Fe5GeB2 [#140]
functional: r2SCAN+rVV10
ρ: 7.62 g/cm3
energy relative to competing phases: 34 meV atom⁻¹
cohesive energy (E_coh): 5.33 eV per atom
DOS(E_F): 0.47 per eV per atom

cubic holmium oxide
functional: HSE06
remark: 4f levels left out
calculated E_gap: 5.57 eV
observed: band gap 5.3 eV